Calculated properties

Co2 Ni6 Rh1 (C2/m) | r2SCAN meta-GGA | elastic stiffness constant C11: 349 GPa | elastic stiffness constant C12: 181 GPa | elastic stiffness constant C13: 122 GPa | elastic stiffness constant C22: 289 GPa | elastic stiffness constant C23: 206 GPa | elastic stiffness constant C33: 336 GPa
Al2 O3 (C2/m) | r2SCAN meta-GGA | elastic stiffness constant C46: -24.5 GPa
As3 H2 Na1 O9 (P-1) | r2SCAN meta-GGA | elastic stiffness constant C45: 2.5 GPa | elastic stiffness constant C46: -3.4 GPa | elastic stiffness constant C56: -3.7 GPa
Hf1 Pd1 Zn1 (Cmcm) | r2SCAN meta-GGA | elastic stiffness constant C44: 36.1 GPa | elastic stiffness constant C55: 77.5 GPa | elastic stiffness constant C66: 71.1 GPa
C10H10Br6N2O2U (P-1) | r2SCAN+rVV10 | elastic stiffness constant C24: -5.8 GPa | elastic stiffness constant C25: 1.8 GPa | elastic stiffness constant C26: -3.0 GPa | elastic stiffness constant C34: -2.7 GPa | elastic stiffness constant C35: -0.6 GPa | elastic stiffness constant C36: -2.3 GPa
Cu3 O4 (Ibam) | r2SCAN meta-GGA | elastic stiffness constant C11: 299 GPa | elastic stiffness constant C12: 107 GPa | elastic stiffness constant C13: 86.0 GPa | elastic stiffness constant C22: 76.8 GPa | elastic stiffness constant C23: 45.3 GPa | elastic stiffness constant C33: 186 GPa
Ni1 O4 W1 (C2/m) | r2SCAN+U | elastic stiffness constant C46: 11.2 GPa
Ag1 Cu3 Sn4 Sr2 (P-4m2) | r2SCAN meta-GGA | elastic stiffness constant C11: 99.9 GPa | elastic stiffness constant C12: 39.3 GPa | elastic stiffness constant C13: 51.3 GPa | elastic stiffness constant C33: 102 GPa | elastic stiffness constant C66: 27.5 GPa
Tb2Mo3Si4 (P21/c) | r2SCAN meta-GGA | elastic stiffness constant C11: 290 GPa | elastic stiffness constant C12: 111 GPa | elastic stiffness constant C13: 93.9 GPa | elastic stiffness constant C22: 286 GPa | elastic stiffness constant C23: 88.2 GPa | elastic stiffness constant C33: 317 GPa
Ag1 Cu3 (P4/nmm) | r2SCAN meta-GGA | elastic stiffness constant C11: 185 GPa | elastic stiffness constant C12: 101 GPa | elastic stiffness constant C13: 136 GPa | elastic stiffness constant C33: 145 GPa | elastic stiffness constant C44: 70.5 GPa | elastic stiffness constant C66: 53.3 GPa
C1 Co1 O3 (Cmcm) | r2SCAN+U | elastic stiffness constant C11: 154 GPa | elastic stiffness constant C12: 86.8 GPa | elastic stiffness constant C13: 65.7 GPa | elastic stiffness constant C22: 208 GPa | elastic stiffness constant C23: 113 GPa | elastic stiffness constant C33: 208 GPa
Eu1 O6 V2 (C2/m) | r2SCAN meta-GGA | elastic stiffness constant C11: 43.6 GPa | elastic stiffness constant C12: 5.8 GPa | elastic stiffness constant C13: 25.8 GPa | elastic stiffness constant C22: 169 GPa | elastic stiffness constant C23: 35.5 GPa | elastic stiffness constant C33: 63.3 GPa
Bi2 Cu1 La1 (P4/nmm) | r2SCAN+rVV10 | elastic stiffness constant C11: 111 GPa | elastic stiffness constant C12: 47.5 GPa | elastic stiffness constant C13: 49.6 GPa | elastic stiffness constant C33: 79.6 GPa | elastic stiffness constant C66: 46.9 GPa
Hf6Zr3N (Cmc21) | r2SCAN meta-GGA | elastic stiffness constant C11: 204 GPa | elastic stiffness constant C12: 78.9 GPa | elastic stiffness constant C13: 69.2 GPa | elastic stiffness constant C22: 205 GPa | elastic stiffness constant C23: 68.2 GPa | elastic stiffness constant C33: 209 GPa
Mg1 Se4 V2 (C2/m) | r2SCAN meta-GGA | elastic stiffness constant C11: 109 GPa | elastic stiffness constant C12: 30.1 GPa | elastic stiffness constant C13: 35.4 GPa | elastic stiffness constant C22: 136 GPa | elastic stiffness constant C23: 42.8 GPa | elastic stiffness constant C33: 121 GPa
La1 Sc3 Y1 (C2/m) | r2SCAN meta-GGA | elastic stiffness constant C44: 21.3 GPa | elastic stiffness constant C55: 12.4 GPa | elastic stiffness constant C66: 18.8 GPa | elastic stiffness constant C15: 8.4 GPa | elastic stiffness constant C25: -13.7 GPa | elastic stiffness constant C35: 8.8 GPa